Computed values

When VNbO₄ (#5) is calculated with r2SCAN+U, the calculated energy gap is 0.1 eV.
We ran HSE06 hybrid DFT on C₁₂H₁₄N₂O₂S (#4) and found that its calculated energy gap is 4.7 eV.